We ran r2SCAN+rVV10 on initially bare tetragonal SrTiO3(001), TiO2-ended, after replacing 0.8 O per nm² by 2 Cl each (1.21 nm² cell) (remark: from a provisional projection) and found that its mean ICOHP of the intact Ti–O back bonds before modification, for surface Ti bonded to 1 Cl of the added atoms is -4.86 eV and its final-state average ICOHP of the unbroken back bonds to O of surface Ti atoms having 1 added Cl neighbors is -4.90 eV.
We ran r2SCAN+rVV10 on HBr-covered hexagonal La2O3(0001) (0.8 HBr per nm², starting from the bare surface) (cell area 1.20 nm²) (remark: from a provisional projection) and found that its mean ICOHP of the intact La–O back bonds before modification, for surface La bonded to 1 Br of the added atoms is -3.24 eV and its final-state average ICOHP of the unbroken back bonds to O of surface La atoms having 1 added Br neighbors is -2.93 eV.
We ran r2SCAN+rVV10 on a rearranged form of bare monoclinic ZrO2(001), after replacing 2.8 O per nm² by 2 Br each (1.07 nm² cell) (remark: a rebuilt layer, which a real surface needn't reach; from a provisional projection) and found that its mean ICOHP of the intact Zr–O back bonds before modification, for surface Zr bonded to 2 Br of the added atoms is -4.42 eV and its final-state average ICOHP of the unbroken back bonds to O of surface Zr atoms having 2 added Br neighbors is -4.59 eV.
We ran r2SCAN+rVV10 on hydroxylated rutile SnO2(110), with 4.7 terminal OH and 4.7 bridging OH per nm², after replacing 7.0 OH per nm² by Br (1.29 nm² cell) (remark: from a provisional projection; sensitive to the slab's thickness) and found that its mean ICOHP of the intact Sn–O back bonds before modification, for surface Sn bonded to 1 Br of the added atoms is -4.64 eV and its final-state average ICOHP of the unbroken back bonds to O of surface Sn atoms having 1 added Br neighbors is -4.61 eV.
We ran r2SCAN+rVV10 on the HCl/α-MoO3(010) adsorption system (7.0 molecules nm⁻², initially clean surface) (cell area 1.29 nm²) (remark: a rebuilt layer, which a real surface needn't reach; from a provisional projection; the slab may be too thin) and found that its mean ICOHP of the intact Mo–O back bonds before modification, for surface Mo bonded to 1 Cl of the added atoms is -5.62 eV and its final-state average ICOHP of the unbroken back bonds to O of surface Mo atoms having 1 added Cl neighbors is -6.56 eV.